Calculated properties

formula; space group; theory; remark; top optical phonon [cm-1]
NaCa3Bi2H; Immm; PET-OMat-S (machine-learned potential); without LO-TO splitting; 831
AuCoS2; P2/c; DFT-PBEsol; without LO-TO splitting; 410
vanadium molybdenum boride VMo2B2; P4/mbm, #127; DFT-PBEsol; without LO-TO splitting; 687
barium calcium telluride BaCaTe4; P4/nbm, #125; PET-MAD-S 1.6 (machine-learned potential); without LO-TO splitting; 181